First-principles data

Q: What does HSE06 give for Be_Al–B_Al in wurtzite AlN (P63mc) (charge 0, spin 1/2, about C1 symmetry, nucleus: N with 1 B at 1.67 Å and 3 Al at 1.93 to 1.94 Å, 2.5 Å from the atom with the most spin)?
A: The principal ¹⁴N hyperfine value (smallest in size) is 10.6 MHz, the principal ¹⁴N hyperfine value (middle in size) is 10.7 MHz, the principal ¹⁴N hyperfine value (largest in size) is 24.8 MHz and the core-polarization part of the isotropic ¹⁴N hyperfine coupling is -4.42 MHz.